We ran r²SCAN on an extra Sn atom in amorphous SiO2 with one OH group to six Si (charge 0, mean over cells' lowest sites) (remark: the glass is a bond-switching model) and found that its electrons lost by Sn according to Bader charge analysis is 1.30 e and its net spin moment is 0.0 Bohr magnetons.
When Sn interstitial in a-TiN (largest interstitial voids as initial sites, relaxed, arithmetic mean over sites) is calculated with r²SCAN (remark: a learned potential made the glass), the QTAIM charge of Sn at the saddle point of the hop with the smallest migration barrier is -0.03 e.